Calculated properties

Formula  Case  Method  Remark  Principal ¹⁸³W hyperfine coupling constant (smallest in magnitude) [MHz]  Intermediate-magnitude principal value of A(¹⁸³W) [MHz]  Largest-magnitude principal value of the ¹⁸³W hyperfine tensor [MHz]
wurtzite gallium nitride  W substitutional on Ga, charge +2, spin 1/2, about Cs symmetry, nucleus: W with 4 N at 1.91 to 1.94 Å, part of the defect and with the most spin  DFT-HSE06  transition-metal guests' couplings missed their lab check; much of the isotropic part may be the PAW potential's error; the PAW potential made test molecules' isotropic parts too large; the orbital term is left out, and may be large; the isotropic part lacks core polarization; in a test radical the isotropic part was over 25% off the all-electron value  -63.8  -135  -162